DFT results

ordered Zr0.5Ti0.5S3 (Pm, monoclinic) by LDA -> volume per atom 18.3 Å3/atom
HgSr2Ge (Fm-3m, cubic) by PET-OMAD-S (machine-learned potential) -> longitudinal wave speed c_L in a polycrystal 3.252 km s⁻¹, speed of sound (shear waves, polycrystal) 1.956 km s⁻¹, Debye temperature (elastic) 210.5 K